Simulation summary

Co3AgCu3 [No. 160] was studied in PET-OMat-S (machine-learned potential) (remark: without LO-TO splitting), where its highest zone-center phonon equals 268 cm-1.
ordered Sn0.8Ge0.2Se [No. 79] was studied in MACE-MPA-0 (machine-learned potential) (remark: without LO-TO splitting), where its highest zone-center phonon equals 144 cm-1.
VMoSi [No. 189] was studied in PET-OMat-S (machine-learned potential) (remark: without LO-TO splitting), where its highest zone-center phonon equals 481 cm-1.
SrYZn2Ga2 [P-3m1] was studied in GGA-PBEsol (remark: without LO-TO splitting), where its highest zone-center phonon equals 208 cm-1.
Within PET-OMat-S (machine-learned potential), InGaNAs [No. 160] (remark: without LO-TO splitting) is found to have a highest zone-center phonon of 524 cm-1.
KNaZnSe2 [No. 15] was studied in PET-OMat-S (machine-learned potential) (remark: without LO-TO splitting), where its highest zone-center phonon equals 219 cm-1.
Within PET-OMat-S (machine-learned potential), SrPd2ZnAl [No. 119] (remark: without LO-TO splitting) is found to have a highest zone-center phonon of 242 cm-1.
Ta3W3Mo2 [No. 71] was studied in GGA-PBEsol (remark: without LO-TO splitting), where its highest zone-center phonon equals 242 cm-1.